DFT results

Within HSE06-D3//r²SCAN+rVV10, Hf(OMe)4 adsorbed on α-cristobalite SiO2(101) with 4.9 single silanols per nm² (coverage 0.61 per nm², intact) (remark: the same calculation in r2SCAN+rVV10 missed its lab check; counts from the monomer, though the vapour can be largely dimers) is found to have an adsorption energy (negative if bound) of -1.49 eV.